DFT results

Within DFT-PBEsol, ZnNaK2F6 [Fm-3m] is found to have a lowest zone-center optical phonon frequency (negative if imaginary) of -37.87 1/cm.